Simulation summary

compound  space group  system  functional  remark  theoretical band gap [eV]
Co<sub>12</sub>Ag<sub>3</sub>Pd  P-6m2, no. 187  -  PBEsol+DMFT  -  0.00
MgZnCu<sub>2</sub>N  P4/mmm, no. 123  -  HSE  -  0.00
Zn<sub>2</sub>In<sub>2</sub>GaGe  P1, no. 1  ε<sub>biax</sub> = -1.6% in the (001) plane  HISS+SOC  -  0.00
Ba2CdSe2F2  P-4m2  -  r²SCAN  -  2.39
La<sub>2</sub>ScAlO<sub>6</sub>  P-6m2, no. 187  -  GGA-PBEsol  -  1.55
SrSn<sub>2</sub>Te<sub>3</sub>  Immm, no. 71  -  HSE  -  0.91
AgVF6  R-3  -  GGA-PBEsol  -  1.03
TiPdGe  P-62m, no. 189  +2.4% uniaxial strain parallel to [0001]  GGA-PBEsol  -  0.00
YRh4Si6  I-42m  -  HSE12s  -  0.00
Sr<sub>3</sub>HfMn<sub>2</sub>O<sub>9</sub>  P-3m1, no. 164  -  SCAN0  -  4.20
Co<sub>3</sub>Zn<sub>2</sub>B<sub>2</sub>  Cmmm, no. 65  AFM, alternating (100) planes  r²SCAN  -  0.00
arsenic(III) fluoride  Ama2, no. 40  -  evGW@r2SCAN  -  10.13
NiInSn  P4mm  at 4 GPa  AM05  -  0.00
La2Co2Pb  R-3m  -  GGA-PBEsol  -  0.00
CrGa  Pm-3m, no. 221  -0.8% uniaxial strain parallel to [111]  MS0  -  0.00
W2Si3C5  Imm2  +1.5% uniaxial strain along [010]  r²SCAN  -  0.00
Mn<sub>6</sub>Al<sub>2</sub>O  P-3m1, no. 164  -  PBEsol+DMFT  -  0.00
CuBSSe  Cc  at 12 GPa  HSE  -  2.09
Al7Sb5As2  R3m  -  TPSSh  -  1.23
Hf3Te2Se  R32  -  WC  -  0.00
Ge<sub>5</sub>Si<sub>8</sub>C  R3m, no. 160  -  vdW-DF  -  0.00
lanthanum arsenate  I4<sub>1</sub>/amd, no. 141  -  HSE  -  6.07
HfZr2GeO8  I4/mmm  -  HSE  -  1.13
In<sub>3</sub>PAsSb  Pm, no. 6  -1.2% uniaxial strain parallel to [100]  HSE  -  0.23
PtBaTl<sub>2</sub>O<sub>4</sub>  No. 119  -  r2SCAN+rVV10  doubtful: a missing or small moment may come from starting with too little spin, or none  0.00
Cu<sub>2</sub>TiTe<sub>3</sub>  P2<sub>1</sub>/m, no. 11  -  optPBE-vdW  -  0.00
Mn<sub>4</sub>Pt<sub>5</sub>  I4/mmm, no. 139  -  PBEsol+DMFT  -  0.00
CoI<sub>3</sub>  C2/m, no. 12  -0.8% uniaxial strain parallel to [010]  rev-vdW-DF2  -  0.52
C<sub>3</sub>H<sub>6</sub>N<sub>10</sub>O<sub>3</sub>  P1, no. 1  -  PBEsol+D3(BJ)  -  1.21
MgAgAlSe3  Cm  -  r2SCANh  -  1.92
PbZn3SSe3  P3m1  -  M05  -  2.34
Ni<sub>4</sub>In<sub>3</sub>Sn<sub>3</sub>  P2/c, no. 13  -  HISS  -  0.00